Simulation summary

DFT-HSE06 predicts that cubic perovskite thallium manganese trichloride [Pm-3m, #221] has a magnetic moment of 0.00 Bohr magnetons per atom.

r²SCAN+rVV10 predicts that La₃CrSbN₃ [P6₃/m, #176] has a magnetic moment of 0.00 Bohr magnetons per atom.

HSEsol gives TlAlSi₂Te₆ [P1, #1] a magnetic moment of 0.00 Bohr magnetons per atom.

DFT-r2SCAN predicts that KGaO₂ (potassium metagallate) [P2₁2₁2₁, #19] has a magnetic moment of 0.00 Bohr magnetons per atom.

DFT-HSE06 gives Na₂WO₄ (sodium wolframate) [Fd-3m, #227] a magnetic moment of 0.00 Bohr magnetons per atom.

r²SCAN+rVV10 gives SrZn₂Sb₂ [P-3m1, #164] a magnetic moment of 0.00 Bohr magnetons per atom.

r²SCAN+rVV10 gives Na2LaBiTe4 [C2/m] a magnetic moment of 0.00 Bohr magnetons per atom.

HSEsol gives Li4AgI5 [I4/m] a magnetic moment of 0.00 Bohr magnetons per atom.

r²SCAN+rVV10 gives CsHgGaF₆ [Pmmm, #47] a magnetic moment of 0.00 Bohr magnetons per atom.

DFT-HSE06 predicts that rutile GeO2 [P42/mnm] has a magnetic moment of 0.00 Bohr magnetons per atom.

DFT-r2SCAN predicts that LaIrPH [P4/nmm, #129] has a magnetic moment of 0.00 Bohr magnetons per atom.

DFT-r2SCAN gives Ti₆InGaN₂ [Fm-3m, #225] a magnetic moment of 0.00 Bohr magnetons per atom.

DFT-r2SCAN gives U₄BeSi₃ [Pm, #6] a magnetic moment of 0.00 Bohr magnetons per atom.

r²SCAN+rVV10 gives Cs₂NaTlBr₆ [Fm-3m, #225] a magnetic moment of 0.00 Bohr magnetons per atom.

r²SCAN+U predicts that Na₄Co₃FeO₈ [R-3m, #166] (remark: the magnetic order is undecided) has a magnetic moment of 0.06 Bohr magnetons per atom.

r²SCAN+rVV10 gives CdF2 [R-3m] a magnetic moment of 0.00 Bohr magnetons per atom.

r²SCAN+D4 gives C₃S₂Cl₄ [P-1, #2] a magnetic moment of 0.00 Bohr magnetons per atom.

rev-vdW-DF2 predicts that Ca₂Pt₃Ga [R-3m, #166] has a magnetic moment of 0.00 Bohr magnetons per atom.

DFT-PBE predicts that Hf2Os3Sb2 [R3m] has a magnetic moment of 0.00 Bohr magnetons per atom.

r²SCAN+D4 gives NbBr₄ (niobium(IV) bromide) [Cc, #9] a magnetic moment of 0.00 Bohr magnetons per atom.

r²SCAN+U predicts that LiFeF₆ [R-3, #148] (remark: the magnetic order is undecided) has a magnetic moment of 0.00 Bohr magnetons per atom.

DFT-r2SCAN predicts that HfTaCo2 [Fm-3m] has a magnetic moment of 0.73 Bohr magnetons per atom.

DFT-r2SCAN predicts that PtAl₂ (platinum dialuminide) [Pnma, #62] has a magnetic moment of 0.00 Bohr magnetons per atom.

r²SCAN+U gives MnMo₂O₇ [R-3m, #166] (remark: the magnetic order is undecided) a magnetic moment of 0.50 Bohr magnetons per atom.

DFT-r2SCAN gives Sr₃Cu₅O₁₀ [P-1, #2] a magnetic moment of 0.00 Bohr magnetons per atom.

DFT-r2SCAN gives Sr2PdO3 [Immm] a magnetic moment of 0.00 Bohr magnetons per atom.

r²SCAN+rVV10 gives Fr₃Sb₂Cl₉ [R3m, #160] a magnetic moment of 0.00 Bohr magnetons per atom.

DFT-r2SCAN predicts that In₆WO₁₂ [R-3, #148] has a magnetic moment of 0.00 Bohr magnetons per atom.

DFT-r2SCAN predicts that CaAl₂Se₄ [Cccm, #66] has a magnetic moment of 0.00 Bohr magnetons per atom.

r²SCAN+rVV10 gives NaLiFe₂Te₄ [I-42m, #121] a magnetic moment of 0.00 Bohr magnetons per atom.

DFT-PBEsol predicts that CsNa2Au3S3 [Pmma] has a magnetic moment of 0.00 Bohr magnetons per atom.

r²SCAN+rVV10 gives BaPbBr4 [I41/amd] a magnetic moment of 0.00 Bohr magnetons per atom.